{"compound": "NiCl2 (10-14)", "system": "reaction Ni* + Cl* + NH3(g) → Ni(NH2)* + HCl(g) at a top Ni atom (originally bonded to 5 Cl), A = 1.44 nm² per surface cell", "method": "ωB97M-V//r²SCAN+rVV10", "remark": "not checked against measurements", "ΔE_rxn for the ligand-uptake step [eV]": 0.68}
{"compound": "MgCl2 (10-14)", "system": "reaction Mg(NH2)* + Cl* + NH3(g) → Mg(NH2)2* + HCl(g) at a top Mg atom (originally bonded to 5 Cl), A = 1.56 nm² per surface cell", "method": "r²SCAN+rVV10", "remark": "not checked against measurements", "ΔE_rxn for the ligand-uptake step [eV]": 1.09}
{"compound": "bare (0001) surface of α-Al2O3", "system": "reaction Al* + Hhfac(g) → Al(hfac)* + H* (on O) at a top Al atom (originally bonded to 3 O), A = 1.37 nm² per surface cell", "method": "HSE06-D3(BJ)//r²SCAN+rVV10", "remark": "not checked against measurements", "ΔE_rxn for the ligand-uptake step [eV]": -3.02}
{"compound": "In2O3(111) (bixbyite, Ia-3, fluorinated surface, 3.4 F/nm²)", "system": "reaction In(C2H5)* + F* + Zn(C2H5)2(g) → In(C2H5)2* + ZnF(C2H5)(g) at a top In atom (originally bonded to 3 O and 3 F), A = 1.78 nm² per surface cell", "method": "HSE06-D3(BJ)//r²SCAN+rVV10", "remark": "not checked against measurements; a state may be metastable", "ΔE_rxn for the ligand-uptake step [eV]": 1.80}
{"compound": "fluorine-passivated wurtzite ZnO(10-10) with 11.9 fluorine atoms per nm²", "system": "reaction Zn(NMe3)* + NMe3(g) → Zn(NMe3)2* at a top Zn atom (originally bonded to 4 F and 1 O), A = 1.34 nm² per surface cell", "method": "HSE06-D3(BJ)//r²SCAN+rVV10", "remark": "not checked against measurements; a state may be metastable; the surface is metastable, as it has a lower form", "ΔE_rxn for the ligand-uptake step [eV]": -1.06}
{"compound": "fluorinated β-Ga2O3(010), with 11.6 F per nm²", "system": "reaction Ga(OH)* + F* + H2O(g) → Ga(OH)2* + HF(g) at a top Ga atom (originally bonded to 3 F and 2 O), 1.37 nm² cell", "method": "rev-vdW-DF2//r²SCAN+rVV10", "remark": "not checked against measurements; the surface is metastable, as it has a lower form", "ΔE_rxn for the ligand-uptake step [eV]": -0.08}
{"compound": "ZrO2(-111) (monoclinic phase, bare surface)", "system": "reaction Zr* + Htfac(g) → Zr(tfac)* + H* (on O) (tfac = trifluoroacetylacetonate) at a top Zr atom (originally bonded to 6 O), A = 1.33 nm² per surface cell", "method": "ωB97M-V//r²SCAN+rVV10", "remark": "not checked against measurements", "ΔE_rxn for the ligand-uptake step [eV]": -2.99}
{"compound": "α-AlF3(01-12) carrying one AlF3 adspecies", "system": "reaction Al(hfac)* + F* + Hhfac(g) → Al(hfac)2* + HF(g) at the added Al atom (originally bonded to 5 F), A = 1.92 nm² per surface cell", "method": "HSE06-D3(BJ)//r²SCAN+rVV10", "remark": "not checked against measurements; a state may be metastable; crowded by its periodic images", "ΔE_rxn for the ligand-uptake step [eV]": -0.63}